Calculated properties

## Ge4SiC3 [P-6m2]
HSE06 results
theoretical min. direct gap: 0.671 eV

## Cu2HgSnSSe3 [Cm, No. 8], -1.5% uniaxial strain along [001], other dimensions held
HSE06 results
theoretical min. direct gap: 0.482 eV

## C4H4N8O2 [P21/c, No. 14], -2.4% uniaxial strain along [001]
HSE06+D3 results
theoretical min. direct gap: 3.562 eV
reciprocal of the direction-averaged inverse hole effective mass: 3.131 m₀
E_strained − E_unstrained: 0.096 meV/atom
σ_uniaxial (tensile > 0): -0.090 GPa

## Mg3S2Te [P63mc, No. 186]
HSE06 results
theoretical min. direct gap: 2.334 eV

## C4Br6 [C2/m]
DD-PBE0 results
theoretical min. direct gap: 6.098 eV

## lead zinc sulfide (Pb3ZnS4) [P-43m, No. 215]
HSE06 results
theoretical min. direct gap: 1.934 eV
reciprocal of the direction-averaged inverse hole effective mass: 0.603 m₀

## Ca4N2HBr [R-3m, No. 166]
PBEsol+D3 results
theoretical min. direct gap: 2.252 eV

## AgAuZnSiTe4 [I-4]
evGW0@r2SCAN results
theoretical min. direct gap: 0.617 eV